When Co2PtNiAl2 in P4mm is calculated with MACE-MPA-0 (machine-learned potential), the shear modulus (Hill average) is 77.53 GPa, the Young's modulus (Hill average) is 204.4 GPa, the elastic constant C11 is 240.4 GPa, the elastic constant C12 is 140.5 GPa, the elastic constant C13 is 173.1 GPa and the elastic constant C33 is 241.4 GPa.
When the (010) surface of Ga2S2Te in Cc (13.9 Å film) is calculated with HSEsol, the ionization potential is 6.1 eV.
When Ta3TiV2C6 in P3m1 is calculated with MS0, the density of states within about 0.4 eV of the Fermi level is 0.388 states/eV per atom.
When Te_Cd[0] (next to 4 S) in Cd3ZnS2Te2 in Pmm2 (32-atom cell, chemical potentials of the pure elements) is calculated with DFT-PBEsol, the defect formation energy is 3.1 eV.
When a (101)-oriented slab of CaCoSb2 (ca. 8 Å thick, in the ordered crystal's own setting, outermost Sb sites occupied by Bi) is calculated with DFT-r2SCAN, the computed band gap is 0.0 eV.
When NaYTl2Cl6 in R-3 is calculated with DFT-HSE06, the computed smallest direct gap is 5.318 eV and the hole mass (harmonic mean over directions) is 5.383 m_e.
When Ga_Al[0] in MgGaAlSe3Te in P1 (35-atom cell, chemical potentials of the pure elements) is calculated with DFT-HSE06 (remark: doubtful: it includes the strain energy of another functional's geometry), the defect formation energy is 0.7 eV.
We ran DFT-PBEsol on ScPd5Ag2 in I4/mmm (remark: doubtful) and found that its density of states within about 0.2 eV of the Fermi level is 0.576 states/eV per atom.
We ran HSE03 on the SnGe2SeTe2(010) surface in Cm (6.3 Å thick) and found that its electron affinity is 4.2 eV.
In experiments on bulk Sc5Si3 (P63/mcm), the band gap is 0 eV (metallic, no gap). We ran DFT-PBEsol on the Sc5Si3(101) surface in I4/mcm (7.1 Å thick) and found that its computed band gap is 0.0 eV.
When B_i[0] in AgAl5 in P3m1 (Al-rich limit, 48-atom supercell) is calculated with DFT-HSE06 (remark: doubtful: it includes the strain energy of another functional's geometry), the defect formation energy is 1.1 eV.
We ran DFT-r2SCAN on Hf6VZn5 in Cmmm and found that its density of states within about 0.4 eV of the Fermi level is 0.607 states/eV per atom, its spin polarisation near the Fermi level is -22.55 % and its largest spin moment on one atom is 2.078 μB.
We ran DFT-r2SCAN on the (100) surface of FeCuAl in P4/nmm (4.4 Å film) and found that its work function is 4.1 eV.
We ran DFT-HSE06 on the LaRhP(110) surface in I41md (4.3 Å thick) and found that its work function is 2.9 eV.
When the (110) surface of Zr4AuAg in P4/mmm (6.9 Å film) is calculated with DFT-PBEsol, the work function is 3.8 eV.
We ran TASK on Hf substituting for Lu in M-type LuTaO4 in C2/c (1 in 4) and found that its net spin moment of the cell is 1 μB and its largest spin moment on one atom is 0.710 μB.